First-principles data

We ran PBEsol+D3 on Si substituting for Ga in In3GaTeSe3 in P3m1 (1 in 4) (remark: doubtful: it includes the strain energy of another functional's geometry) and found that its energy of substitution is 1.39 eV.